r2SCAN+rVV10 run on atomic H adsorbed on β-Si3N4(0001) with 6.0 Cl and 6.0 NH per nm², 0.67/nm² coverage finished: closest-contact distance between adsorbate H and surface Cl atoms not bonded to each other = 2.76 Å